Computed values

When C₆H₁₁NO₅ (space group P1) (4 GPa) is calculated with HSE06+D3, the theoretical smallest direct gap is 6.522 eV.
When C₃H₆N₆O₅ (space group P2₁/c) is calculated with r2SCAN+D3(BJ), the theoretical smallest direct gap is 2.313 eV.